Calculated properties

According to PBE+D3(BJ), ZrSnSe4 [P-3m1, No. 164] (+1% biaxial strain parallel to (0001)) has an energy relative to the unstrained cell of 1.761 meV/atom and a mean in-plane stress, positive in tension of 1.251 GPa. According to DFT-PBEsol, HfTiO4 [Pmn21, No. 31] (-2.4% biaxial strain parallel to (010)) (remark: doubtful) has an energy relative to the unstrained cell of 10.80 meV/atom. According to MACE-MPA-0 (machine-learned potential), Ni2In3 [P-3m1, No. 164] (+0.5% biaxial strain parallel to (11-20)) has an energy relative to the unstrained cell of 0.462 meV/atom and a mean in-plane stress, positive in tension of 0.803 GPa. According to DFT-PBEsol, Al2NP [P3m1, No. 156] (+1% biaxial strain parallel to (0001)) has an energy relative to the unstrained cell of 2.070 meV/atom and a mean in-plane stress, positive in tension of 2.221 GPa.